Simulation summary

r²SCAN on r²SCAN+rVV10 geometries predicts that a C atom (in C4H10AlO; bonded to 3 H and Al) of the adsorbed product of the step O-H* + AlMe2(OiPr) → O-AlMe(OiPr)* + CH4 on hydroxylated β-Ga2O3(010) at a terminal OH coverage of 5.8 nm⁻² and a bridging OH coverage of 5.8 nm⁻² (coverage 0.73 per nm²) (remark: the product may have lower forms) has a Bader charge on C in the ground state of -0.68 e, a final-state Bader charge of C, including the core-hole charge of -1.32 e and an adsorbate Bader electron gain in the core-hole state (overstates charge transfer) of 0.13.
rev-vdW-DF2 gives NiCp2 adsorbed on Ru(0001), with a quarter layer of O in hcp hollows (2×2) (coverage 0.99 per nm², intact) (remark: not checked against measurements; partly dissociated, with a bond stretched by over 18%) a ΔE_ads (negative means binding) of -1.89 eV.
harmonic transition-state theory on optB88-vdW//rev-vdW-DF2 predicts that the reaction AlH(CH3)2* → AlH(CH3)* + CH3* on Al/Ni-terminated NiAl(110) precovered with 7.5 CH3 per nm² (0.94 nm² cell) (remark: the same calculation in rev-vdW-DF2 missed its lab check on clean surfaces' barriers; the barrier may be far too high, as the path may not begin at the reactant's lowest pose; counts from the reactant's rearranged layer; the top may be too high, as its layer is in a higher form than the reactant's) has a log10 of the reactive sticking probability at 300 °C, assuming no blocking by the layer of -4.5.
binary-encounter-Bethe (BEB) theory on Hartree-Fock orbitals with an ωB97M-V threshold predicts that gaseous La(allyl)3 (name: tris(allyl)lanthanum) (remark: not checked against measurements) has a Maxwellian EII rate coefficient at kT_e = 2 eV of 2e-15 m³/s, a Maxwellian EII rate coefficient at kT_e = 3 eV of 1.1e-14 m³/s, a Maxwellian EII rate coefficient at kT_e = 5 eV of 5.1e-14 m³/s and a Maxwellian EII rate coefficient at kT_e = 10 eV of 2.2e-13 m³/s.